formula  symmetry  theory  elastic constant C44 [GPa]  maximum atom-resolved spin moment [μB]
intermetallic MnFe2Zn4  R-3m  PBEsol  33.58  2.132